Computed values

compound & symmetry & system & functional & remark & result \\
\hline
diamond cubic Si & Fd-3m & tin–chlorine complex (Sn$_{\mathrm{Si}}$–Cl$_{\mathrm{i}}$) & HSE & Sn_Si–Cl_i(+1) is lower with its parts further apart & association energy for p-type limit, E$_{F}$ = E$_{v}$ (isolated defects minus complex) -0.12 eV; association energy for E$_{F}$ = E$_{v}$ + E$_{g}$/2 (isolated defects minus complex) -0.12 eV \\
($\bar{1}$11)-oriented B2 Cu1 O16 S4 surface & No. 2 & terminated by 2 O, with B beneath, from the bulk band edges & HSE & - & IP 9.68 eV \\